Simulation summary

Li2La2Ti3O10 (I4/mmm)
functional: r2SCAN
energy of formation: -3.35 eV per atom